Calculated properties

Calculations on Ag₅Al intermetallic (#123) (P = 3 GPa) with DFT-r2SCAN yield a mean atomic volume of 16 Å3/atom. Calculations on K₄Au₄Se₃S (#6) with WC yield a calculated E_gap of 2.0 eV. With AM05, we obtain for Sc2InAl3N6 (P-3m1) a me* of 0.44 m_e. With HISS, we obtain for BaPtAu₄ intermetallic (#65) (P = 2 GPa) a DOS near EF (about ±0.2 eV) of 0.247 states/eV per atom.